According to rev-vdW-DF2, a single Sn adatom on bare MgO(100) (unreacted with the surface) (remark: the same calculation in r2SCAN+rVV10 missed its lab check; the program warned about an electronic state) has an adatom adsorption energy vs. free atom, sign chosen so that positive means bound of 1.30 eV.

According to DFT (PBEsol), a single Ag adatom on Cu(111) (unreacted with the surface) (remark: the same calculation in r2SCAN+rVV10 missed its lab check) has an adatom adsorption energy vs. free atom, sign chosen so that positive means bound of 2.62 eV.

At the r2SCAN+rVV10 level, Pd/TiN(111) (single adatom, 1 ML NH adsorbed at next-layer N sites) (before reaction with the surface) (remark: this method missed its lab check; an idealized termination) shows an adatom adsorption energy vs. free atom, sign chosen so that positive means bound of 1.50 eV.

At the DFT (PBEsol) level, a single Ru adatom on α-cristobalite SiO2(101) with 4.9 single silanols per nm² (before reaction with the surface) (remark: the same calculation in r2SCAN+rVV10 missed its lab check; may include a change of the surface itself; rests on an intact structure that is metastable against reacting with the surface) shows an adatom adsorption energy vs. free atom, sign chosen so that positive means bound of 1.25 eV.

According to rev-vdW-DF2, Zn_1 on bare monoclinic HfO2(-111) (before reaction with the surface) (remark: the same calculation in r2SCAN+rVV10 missed its lab check) has an adatom adsorption energy vs. free atom, sign chosen so that positive means bound of 0.26 eV.

At the r2SCAN+rVV10 level, a single W adatom on H-terminated Si(110) (one H per surface Si atom) (reactive adsorption included) (remark: this method missed its lab check; it reacts with the surface, and a lower structure may well be missing) shows an adatom adsorption energy vs. free atom, sign chosen so that positive means bound of 4.82 eV.

At the DFT (PBEsol) level, a single Ag adatom on bare wurtzite ZnO(10-10) (unreacted with the surface) (remark: the same calculation in r2SCAN+rVV10 missed its lab check) shows an adatom adsorption energy vs. free atom, sign chosen so that positive means bound of 1.19 eV.

At the RPBE level, a single Pt adatom on Ru(0001), with a quarter layer of O in hcp hollows (2×2) (before reaction with the surface) (remark: the same calculation in r2SCAN+rVV10 missed its lab check) shows an adatom adsorption energy vs. free atom, sign chosen so that positive means bound of 3.92 eV.

At the HSE06+D3(BJ)//r2SCAN+rVV10 level, Ru on 1L 1T-HfS2 (one adsorbed atom) (before reaction with the surface) (remark: the same calculation in r2SCAN+rVV10 missed its lab check) shows an adatom adsorption energy vs. free atom, sign chosen so that positive means bound of 4.25 eV.

At the DFT (PBEsol) level, a single Ag adatom on bare α-Al2O3(0001) (unreacted with the surface) (remark: the same calculation in r2SCAN+rVV10 missed its lab check) shows an adatom adsorption energy vs. free atom, sign chosen so that positive means bound of 0.67 eV.

At the DFT (PBEsol) level, a single Mo adatom on clean RuO2(110) (before reaction with the surface) (remark: the same calculation in r2SCAN+rVV10 missed its lab check; includes a change of the slab's own moment; rests on an intact structure that is metastable against reacting with the surface; the slab's magnetism may be an artefact) shows an adatom adsorption energy vs. free atom, sign chosen so that positive means bound of 5.42 eV.

According to HSE06+D3(BJ)//r2SCAN+rVV10, a single Ta adatom on a free monolayer of MoS2, with one top S in 16 missing (before reaction with the surface) (remark: the same calculation in r2SCAN+rVV10 missed its lab check) has an adatom adsorption energy vs. free atom, sign chosen so that positive means bound of 6.64 eV.

At the r2SCAN+rVV10 level, a single Ru adatom on Co(0001) (unreacted with the surface) (remark: this method missed its lab check) shows an adatom adsorption energy vs. free atom, sign chosen so that positive means bound of 4.92 eV.

At the HSE06+D3(BJ)//r2SCAN+rVV10 level, a single Mo adatom on 4H-SiC(0001), with one H on each top Si atom (reactive adsorption included) (remark: the same calculation in r2SCAN+rVV10 missed its lab check; it reacts with the surface, and a lower structure may well be missing; the program warned about an electronic state) shows an adatom adsorption energy vs. free atom, sign chosen so that positive means bound of 1.51 eV.

According to DFT (PBEsol), a titanium adatom on tungsten (110) (before reaction with the surface) (remark: the same calculation in r2SCAN+rVV10 missed its lab check) has an adatom adsorption energy vs. free atom, sign chosen so that positive means bound of 5.85 eV.

According to r2SCAN+rVV10, a single Cu adatom on bare C54-TiSi2(001) (reactive adsorption included) (remark: this method missed its lab check; may include a change of the surface itself; it reacts with the surface, and a lower structure may well be missing; the thin slab distorts; the surface is metastable, as it has a lower form) has an adatom adsorption energy vs. free atom, sign chosen so that positive means bound of 4.31 eV.